Simulation summary

TiNb2AlC2 (space group P6_3/mmc, No. 194), cell parameters taken from TiMo2AlC2 / DFT-r2SCAN / single-crystal elastic constant C33 454.4 GPa / single-crystal elastic constant C44 194.5 GPa / Hill-averaged Poisson ratio 0.237 / longitudinal sound velocity vl (polycrystalline) 8.871 km s⁻¹ / aggregate shear-wave velocity VS 5.205 km s⁻¹ / Debye temperature from elastic wave velocities 748.9 K
Al2TaC2 (space group Imm2, No. 44) / TASK / density of electronic states g(E) within roughly 0.4 eV on either side of the Fermi level 0.325 states/eV per atom